Computed values

formula; system; functional; remark; log10(θ) at adsorption-desorption equilibrium for the intact molecule, 250 °C, reactions ignored
dried amorphous SiO2, with strained, exposed Si and 1.4 free OH per nm²; "tetrakis(dimethylamido)hafnium adsorbed on a full inhibitor layer of butanethiol (bound by BuSH → C4H9S* + H*; 0.7 per nm²), 1.45 nm² cell, gas at 10 Pa"; transition-state theory on optB88-vdW//r²SCAN+rVV10; "not checked against measurements; one patch of a glass that a learned potential made; the slab has a lower form; with estimated vibrations"; -0.7